Calculated properties

- ordered Sc₀.₅Ga₀.₂₅Al₀.₂₅N (space group C2/m), at 2 gigapascals: DFT-PBEsol volume 10 Å³ per atom
- AsGa₂InSb₂ (space group P3m1), biaxial ε∥ = -3%, (101̄0) plane: MACE-MPA-0 (machine-learned potential) volume 29 Å³ per atom
- potassium rhodium fluoride KRhF₆ (space group R3̄), at 20 gigapascals: DFT-r2SCAN volume 10 Å³ per atom
- AgCa2GaSe4 (space group I-42m): DFT-PBEsol volume 29 Å³ per atom